First-principles data

At the r2SCAN level, AgBiS2 (silver bismuth sulfide) (space group P6_3mc, no. 186) shows a mass per unit volume of 6.42 g/cm3, a formation energy with respect to competing phases of 7 meV per atom and an E_coh per atom of 3.08 eV atom⁻¹. In experiments on AgBiS2 (phase not stated), the density is 7.02 g/cm³ (300 K, X-ray density).
At the r2SCAN level, LiWP (lithium tungsten phosphide) (space group P4/nmm, no. 129) shows a mass per unit volume of 7.71 g/cm3, a formation energy with respect to competing phases of 117 meV per atom, an E_coh per atom of 4.74 eV atom⁻¹ and a D(E_F) of 0.36 per eV per atom.
At the PBEsol level, Ir3Si (iridium silicide) (space group I4/mcm, no. 140) shows a mass per unit volume of 18.48 g/cm3, a formation energy with respect to competing phases of -2 meV per atom and a D(E_F) of 0.58 per eV per atom. In the lab, it shows a density of 18.52 g/cm³ (SeTl type).
According to r2SCAN, TiGe2O6 (space group Cc, no. 9) has a mass per unit volume of 3.66 g/cm3, a formation energy with respect to competing phases of 90 meV per atom and an E_coh per atom of 5.51 eV atom⁻¹.
At the r2SCAN level, Mo4NiPt3 intermetallic (space group Pmmn, no. 59) shows a mass per unit volume of 14.59 g/cm3, a formation energy with respect to competing phases of 15 meV per atom, an E_coh per atom of 5.76 eV atom⁻¹ and a D(E_F) of 0.72 per eV per atom.
At the r2SCAN level, ordered Ga0.5Al1.5O3 (space group Pna2_1, no. 33) shows a mass per unit volume of 4.45 g/cm3, a formation energy with respect to competing phases of 20 meV per atom and an E_coh per atom of 6.05 eV atom⁻¹.
According to r2SCAN, Ti2TaPbC2 (titanium tantalum lead carbide) (space group P6_3/mmc, no. 194) has a mass per unit volume of 10.05 g/cm3, a formation energy with respect to competing phases of 18 meV per atom, an E_coh per atom of 6.64 eV atom⁻¹ and a D(E_F) of 0.53 per eV per atom.
At the r2SCAN level, Nb3Al2C (niobium aluminum carbide) (space group P4_132, no. 213) shows a mass per unit volume of 6.41 g/cm3, a formation energy with respect to competing phases of -24 meV per atom, an E_coh per atom of 6.24 eV atom⁻¹ and a D(E_F) of 0.29 per eV per atom.
According to r2SCAN, La6TeO12 (space group R-3, no. 148) has a mass per unit volume of 6.23 g/cm3 and an E_coh per atom of 6.43 eV atom⁻¹.
At the r2SCAN level, Y6ScMg22 intermetallic (space group R3m, no. 160) shows a mass per unit volume of 2.55 g/cm3, a formation energy with respect to competing phases of 35 meV per atom, an E_coh per atom of 2.34 eV atom⁻¹ and a D(E_F) of 0.70 per eV per atom.
At the r2SCAN+rVV10 level, Li5SbTe (space group I4_1md, no. 109) shows a mass per unit volume of 3.41 g/cm3 and an E_coh per atom of 2.81 eV atom⁻¹.
At the r2SCAN+rVV10 level, PaO(BO3) (space group Pmma, no. 51) shows a mass per unit volume of 5.56 g/cm3, a formation energy with respect to competing phases of 36 meV per atom and an E_coh per atom of 7.40 eV atom⁻¹.
According to r2SCAN+rVV10, RbCdBr3 (rubidium cadmium bromide) (space group Pnma, no. 62) has a mass per unit volume of 4.73 g/cm3, a formation energy with respect to competing phases of -24 meV per atom and an E_coh per atom of 2.78 eV atom⁻¹. When it is measured, the density is 4.68 g/cm³ (NH4CdCl3 type).
At the r2SCAN+U level, Ca10NiCr9O36(O2)2 (space group F222, no. 22) shows a mass per unit volume of 3.21 g/cm3 and a formation energy with respect to competing phases of 85 meV per atom.
According to r2SCAN, Mn2FeRh4Pb intermetallic (space group Pmmn, no. 59) has a mass per unit volume of 10.91 g/cm3, a formation energy with respect to competing phases of 9 meV per atom, an E_coh per atom of 4.78 eV atom⁻¹ and a D(E_F) of 0.12 per eV per atom.
According to r2SCAN+rVV10, Na2Sc3Te4 (sodium scandium telluride) (space group P-3m1, no. 164) has a mass per unit volume of 4.35 g/cm3, a formation energy with respect to competing phases of 71 meV per atom, an E_coh per atom of 3.97 eV atom⁻¹ and a D(E_F) of 0.36 per eV per atom.
At the r2SCANh level, Pt35SiS36 (space group Pmm2, no. 25) shows a mass per unit volume of 9.96 g/cm3.
According to r2SCAN, LaO(O3) (space group Pcca) has a mass per unit volume of 4.71 g/cm3, a formation energy with respect to competing phases of 152 meV per atom and an E_coh per atom of 4.80 eV atom⁻¹.
According to r2SCAN+rVV10, Pt3Hg2Bi2 intermetallic (space group R-3m, no. 166) has a mass per unit volume of 15.09 g/cm3, a formation energy with respect to competing phases of 72 meV per atom, an E_coh per atom of 3.69 eV atom⁻¹ and a D(E_F) of 0.39 per eV per atom.
At the r2SCAN level, Mn4SiP3 (space group Pm) shows a mass per unit volume of 5.63 g/cm3, a formation energy with respect to competing phases of 20 meV per atom, an E_coh per atom of 3.95 eV atom⁻¹ and a D(E_F) of 0.43 per eV per atom.
According to r2SCAN, KZr3O2N2 (space group R-3m, no. 166) has a mass per unit volume of 5.89 g/cm3, an E_coh per atom of 6.47 eV atom⁻¹ and a D(E_F) of 0.311 per eV per atom.
At the r2SCAN+rVV10 level, Ac6WO12 (actinium tungsten oxide) (space group R-3, no. 148) shows a mass per unit volume of 8.70 g/cm3, a formation energy with respect to competing phases of 15 meV per atom and an E_coh per atom of 6.91 eV atom⁻¹.
At the r2SCAN level, KAlTiGeO6 (space group C2, no. 5) shows a mass per unit volume of 2.02 g/cm3, a formation energy with respect to competing phases of 94 meV per atom and an E_coh per atom of 5.65 eV atom⁻¹.
According to r2SCAN+rVV10, B2TeF6 (space group P4_1, no. 76) has a mass per unit volume of 2.86 g/cm3 and an E_coh per atom of 4.90 eV atom⁻¹.